Calculated properties

crystal & case & functional & remark & result \\
\hline
zinc blende GaN co-doped with 12.5% Be and 12.5% Ge on the cation sites & stress-free, Ga$_{36}$Be$_{6}$Ge$_{6}$N$_{48}$ SQS supercell, one configuration & r²SCAN+rVV10 & - & average QTAIM atomic charge of Ga 1.65 e; average QTAIM atomic charge of Ge 2.05 e; average QTAIM atomic charge of Be 1.73 e; average QTAIM atomic charge of N -1.71 e \\
α-cristobalite SiO$_{2}$(101) slab bearing 4.9 single silanols (≡Si-OH) per square nanometer of surface & those unreacted O-H bonds that were held in place (4 per cell) around the step Si-O-H* + HfCl4 → Si-O-HfCl3* + HCl (earlier: SiCl4 binds at O-H and loses Cl as HCl, then H2O replaces the grafted group's Cl with OH, releasing HCl (three times)), in-plane cell area of 1.6 nm² & finite-field PBEsol & not checked against measurements; each bond is taken as a local mode & total IR int. of their str. modes (before step, out-of-plane E-field) 35 km/mol \\
monoclinic hafnium oxide & $\mathrm{Y_{Hf}}$-$\mathrm{H_{i}}$, charge +1, spin 1/2, about C1 symmetry, nucleus: H with 1 O at 0.98 Å and 1 Hf at 2.35 Å, part of the defect, 2.82 Å from the atom with the most spin & PBEsol on HSE06 geometries & - & ¹H Fermi contact coupling -0.37 MHz; ¹H anisotropic hyperfine constant b (A∥ = a + 2b) 1.75 MHz; Voronoi spin population of the atom 0.000 electrons \\
gas-phase protolysis Ru(Me-amd)2(CO)2 + (CH3)3CNH2 → Ru((CH3)3CNH)(Me-amd)(CO)2 + HMe-amd & HMe-amd: N,N'-dimethylacetamidine, Me-amd: N,N'-dimethylacetamidinate & transition-state theory with Eckart tunneling on ωB97M-V//ωB97X-D3(BJ) (ωB97X-V for some structures) & this method missed its lab check on rates; in ωB97M-V at 300 °C it's limited by the products' separation, so only an upper bound; overstated, as the saddle lies below the reactants; a second search found a slower path, over a saddle & log10 of the fraction of collisions leading to reaction at 100 °C (high-pressure limit) -14.9; log10 of the fraction of collisions leading to reaction at 200 °C (high-pressure limit) -11.5; log10 of the fraction of collisions leading to reaction at 300 °C (high-pressure limit) -9.2; log10 of the fraction of collisions leading to reaction at 400 °C (high-pressure limit) -7.7 \\
the aqueous cleavage of the Si-N bond of Si(NH2)3-NH2 (a cluster model of silicon nitride) by acid hydrolysis with H3O⁺ & 2 further explicit waters, etchant at 1 mol/L, associative path & DLPNO-CCSD(T)/CBS//B3LYP-D4 plus ωB97M-V/SMD solvation & this method missed its lab check & Gibbs free energy change from the separated reactants to the product complex at 25 °C -155.4 kJ mol⁻¹ \\
SiO$_{2}$-covered GaN(1$\bar{1}$00) & O atom (bonded to 1 Si at 1.60 Å and 1 Ga at 1.84 Å with an angle of 129°; 2.9 Å from the defect's centre; 1.0 Å into the amorphous SiO2 from the interface) at an N vacancy (charge -1; 0.6 Å into the GaN from the interface) in a stack & HSE06 ΔSCF & atoms' shifts narrowly missed their lab check; one small model of the interface & O 1s chemical shift from the average binding energy in the bulk-like region of the amorphous SiO$_{2}$ in the absence of the defect -2.18 eV \\
amorphous indium-zinc oxide (1:3 In:Zn) & O atom (bonded to 1 In and 3 Zn at 1.98 to 2.06 Å), melt-quench model no. 7, without defects & r2SCAN & such values missed their lab check; a learned potential made the glass; the sign means little, as η is near 1 & ¹⁷O quadrupolar coupling constant C_Q 1.32 MHz; electric field gradient asymmetry parameter 0.96 \\
reaction ScCp3* → Sc(cyclo[CCHCHCHCH])Cp2* + H* on Al/Sc-terminated Al3Sc(111) precovered with 6.9 CH3 per nm² & in-plane cell area 2.03 nm² & harmonic transition-state theory on RPBE//rev-vdW-DF2 & the surface itself rearranges; the layer rearranges into a higher form than its reference, and a lower one may exist; may be too fast, as any rise to the separated fragments isn't counted & log10 of the reactive uptake coefficient at 300 °C, excluding site blocking by the layer -28.4 \\
amorphous gallium-zinc oxide (1:5 Ga:Zn) & O atom (bonded to 1 Ga and 3 Zn; 3.39 Å from the defect) at an O vacancy (charge +2; the missing O was bonded to 1 Ga and 3 Zn; nearest metals Zn at 2.3 Å, Zn at 2.4 Å, Zn at 2.5 Å, Ga at 3.1 Å and Zn at 3.4 Å) & LAK on r²SCAN geometries & such values missed their lab check; a learned potential made the glass; includes a lasting rearrangement of the glass & ¹⁷O quadrupolar coupling constant C_Q 1.62 MHz \\
near-interface V_O in a Hf$_{0.5}$Zr$_{0.5}$O$_{2}$/SiO$_{2}$/Si(001) heterostructure & 0.6 Å into the amorphous SiO2 from interface 2, the first interface of SiO2 with Hf0.5Zr0.5O2, at a site bonded to 2 Si, Fermi level at the VBM of Si, against O2 molecules & r2SCAN & one site in one model; the carrier is trapped on other atoms nearby; not converged with the cell's size; not checked against measurements & formation energy (q = +1) 7.24 eV \\
hydroxylated Al$_{2}$O$_{3}$(0001) of the α phase, with 15.3 bridging OH groups per nm² & reaction O-SiH2(NHtBu)* + H2O → O-SiH2(OH)* + tBuNH2 (co-reactant's ligand exchange; following O-H* + SiH2(NHtBu)2 → O-SiH2(NHtBu)* + tBuNH2; the grafted Si is bonded to one O of the surface), in-plane supercell area of 1.37 nm² & r²SCAN+rVV10 & - & zero-point energy correction to the activation barrier from the adsorbed state 0.02 eV; ZPE correction to the TS energy (relative to separated reactants) 0.10 eV; ΔZPE of adsorption prior to reaction 0.09 eV; zero-point vibrational energy (ZPVE) correction to the energy of reaction, from separated reactants to separated products 0.12 eV \\
vitreous GeSe & one H2 molecule, at the bottleneck of one simulation cell, centered 2.4 Å from the nearest atom of the unperturbed glass, shortest guest–host contact H···Se 2.49 Å & r²SCAN+rVV10 & not checked against measurements; a learned potential made the glass; the top is approximate, as no saddle converged & gas permeation barrier, taken as the maximum insertion energy along the easiest path through the glass with respect to the free gas 0.30 eV; overall diffusion barrier along the optimal minimum-energy path (MEP) through the glass, referenced to the lowest-energy site 0.43 eV; ΔZPE (permeation barrier) 0.08 eV \\